According to r²SCAN, Si incorporated on the In sublattice neighboring an O self-interstitial (Si_In–O_i) in cubic In2O3 (charge -1, C1 symmetry, atom: the defect's Si, with 4 O as neighbours) (remark: further local modes may be missing) has a largest eigenvalue of the on-site force-constant matrix (all other atoms held fixed) of 45.9 eV/Å², a middle eigenvalue of the on-site force-constant matrix with all other atoms held fixed of 40.1 eV/Å² and a minimum principal value of the onsite force-constant tensor Φii (all other atoms clamped) of 36.5 eV/Å².

According to PBEsol, Ag-doped Σ5 (210)[001] symmetric tilt grain boundary of bcc W (1 solute atom per 0.90 nm²) (remark: only its sign in r2SCAN was checked against measurements) has an effect of solute on work of separation, per solute atom, Rice-Wang (positive = cohesion-enhancing, negative = embrittling), ground-state solute site on either fracture surface of -2.00 eV.

At the ωB97X-D3(BJ) level, the gas-phase oxidative addition Mo(CH2CHCHCH2)2 + CH3CH2I → Mo(CH2CHCHCH2)2(C2H5)I shows a S(TS) − S(separated reactants) at 298 K and 1 bar on the triplet path of -180.8 J/(mol K) and a change in zero-point energy on going from the free reactants to the triplet transition state of 2.8 kJ/mol.

According to r²SCAN, O-deficient site (V_O) with added H close to the a-ZrO2/a-SiO2 interface (depth in a-ZrO2 = 1.2 Å, relative to interface 1) (remark: one site in one model; a metastable level in HSE06; the passivant doesn't stay bonded at the defect; includes a wider rearrangement of the stack; the same calculation in HSE06 missed its lab check) has a thermodynamic transition level ε(+2/+1) relative to the valence band maximum of amorphous ZrO2 of 1.80 eV.

According to PBEsol, the band of the rock of CH3 bonded to C (mixed with the wag of CH2 bonded to C and Zn; the 4th highest in wavenumber of 5 such; 2 modes per cell) at the reacting site after the step ZnEt2 → ZnEt* + Et* on clean Mo(110) (1.1 nm² supercell) (remark: not checked against measurements; the product may have lower forms) has an IR band intensity per simulation cell (electric field along the surface normal) of 1.5 km/mol.

At the rev-vdW-DF2 level, H transfer from adsorbed CH3CH(CH3)NCHCH3 to the Ni/Si-terminated NiSi(010) surface (unit cell with b < a < c) to give CH3CH(CH3)NCCH3* and H* (remark: not checked against measurements) shows an energy of reaction with all species adsorbed separately of -0.01 eV.

At the rev-vdW-DF2 level, the reaction Ru(CH2CHCHCH2)(PhEt)* → Ru(cyclo[C(CH2CH2)CHCHCHCHCH])(CH2CHCHCH2)* + H* on Ru(10-15) precovered with 5.9 O per nm² (1.69 nm² cell, PhEt: ethylbenzene) (remark: this method missed its lab check on clean surfaces' barriers; the layer rearranges into a higher form than its reference, and a lower one may exist; the search may have missed a lower arrangement of the layer) shows an intrinsic activation energy of the surface step, from the adsorbed reactant of 0.63 eV and a transition-state energy relative to the gas-phase reactant of -2.32 eV.

At the ωB97M-V//ωB97X-D3(BJ) level, gaseous Mn(OH)(acac)⁺ (cation of: (acetylacetonato)(hydroxo)manganese) shows a 2S+1 (ground state) of 5.

According to PBEsol with a finer k-mesh on r²SCAN+rVV10 geometries, a wurtzite Al0.67Sc0.33N(0001) film sandwiched between Ti-terminated TiN(111) electrodes under short-circuit conditions (8 cation planes thick, ordered alloy with zigzag chains of the rarer cation, rock-salt TiN strained to fit the film, abrupt single-domain model, polarized from bottom to top, with one N vacancy in the layer of cation plane 3 from the bottom, one per 55 Å², neutral cell) (remark: not checked against measurements; the electrode is strained by up to 5.6%) has a vacancy formation energy E_f (N2 reference at 0 K, no correction) of 4.40 eV.

According to ωB97M-V/SMD//B3LYP-D4, the third transition state in the aqueous cleavage of the Si-N bond of SiH(OH)2-NHSiH3 (a cluster model of silicon nitride) by HF2⁻ with NH4⁺ (3 further explicit waters, etchant at 1 mol/L, its parts already together, associative path; at this point: Si-N breaks) has a Si(central)–N(leaving) Wiberg index of 0.20, a central Si atomic charge (IAO) of 1.67 e and an IAO charge on the leaving N of -0.98 e.

According to HSE06 ΔSCF on r²SCAN+rVV10 geometries, a surface O atom (bonded to Ga, and to Zr of the adsorbate; 0.6 Å below the adsorbate-free surface's top heavy atom) beside the adsorbed product of the step O-H* + O-Zr(NMe2)3* → (O)2Zr(NMe2)2* + HNMe2 (earlier: Zr(NMe2)4 binds at O-H and loses NMe2 as HNMe2) on a-InGaZnO4 functionalized with OH at 6.9 groups/nm² (adsorbate coverage of 0.86 per nm²) (remark: its lab check passed, but had no case like this; one small patch, and a learned potential made the glass; the surface is metastable, as it has a lower form; the product may have lower forms) has a BE(O 1s) relative to E_vac of the surface prior to adsorption (single-line experimental calibration) of 534.33 eV and an O 1s core-level shift with respect to the substrate line of -0.20 eV.

According to HSE06 on r²SCAN geometries, the recoil ejection of SiH from the surface of 4H-SiC(0001) (H-covered, one H atop each uppermost Si) (kick 50° from the outward normal at a random open azimuth to the group SiH as a whole, which has 3 Si-C bonds to the surface and whose Si lies 1.49 Å below the highest atom, 0.98 nm² cell at 0 K) (remark: not checked against measurements) has an E_removal (neutral SiH to infinite separation, unrelaxed) of 10.54 eV.